First-principles data

Calculations on zinc-blende SiGe in F$\bar{4}$3m with DFT-r2SCAN yield a length of lattice vector a of 5.544 Å, a density ρ of 3.926 g/cc, a mean nearest-neighbour distance of 2.401 Å and a mean Si–neighbor distance (4 nearest neighbors) of 2.401 Å.
Calculations on a gallium dopant on an aluminum site in HfAuAl in F$\bar{4}$3m (1 of 16 replaced) with DFT-r2SCAN yield a length of lattice vector a of 6.248 Å, an average distance from the dopant site to its 4 nearest neighbors of 2.736 Å and a change in average atomic volume of -0.076 %.
With DFT-r2SCAN, we obtain for Ti substituting for Zr (site 2 of 2) in ScHfZr2 in Pnma (1 in 16) a length of lattice vector a of 5.617 Å, a unit-cell edge length b of 5.067 Å, a lattice constant c of 12.99 Å, an average distance from the dopant site to its 12 nearest neighbors of 3.166 Å and a change in average atomic volume of -0.838 %.
Calculations on Ba$_{10}$Bi$_{4}$O$_{3}$ in I4/mmm with DFT-r2SCAN yield a length of lattice vector a of 5.409 Å and a lattice constant c of 40.09 Å.
With DFT-r2SCAN, we obtain for Li$_{2}$SrSiO$_{4}$ in I$\bar{4}$2m a length of lattice vector a of 5.169 Å and a lattice constant c of 6.675 Å.
With DFT-PBEsol, we obtain for TmSeO$_{3}$Cl in Pnma a length of lattice vector a of 7.110 Å, a unit-cell edge length b of 6.892 Å, a lattice constant c of 8.702 Å, a density ρ of 5.162 g/cc, a mean nearest-neighbour distance of 1.947 Å and a shortest interatomic distance of 1.686 Å.
With DFT-r2SCAN, we obtain for a chromium dopant on a tantalum site in thoreaulite (Ta$_{2}$SnO$_{6}$) (1 of 8 replaced) a length of lattice vector a of 17.02 Å, a unit-cell edge length b of 4.852 Å, a lattice constant c of 5.528 Å, an average distance from the dopant site to its 6 nearest neighbors of 1.954 Å and a change in average atomic volume of -2.322 %.
Calculations on RhPtCu$_{2}$ in R3m with DFT-r2SCAN yield a length of lattice vector a of 2.673 Å, a lattice constant c of 25.73 Å, a density ρ of 13.30 g/cc, a mean nearest-neighbour distance of 2.623 Å and a shortest interatomic distance of 2.603 Å.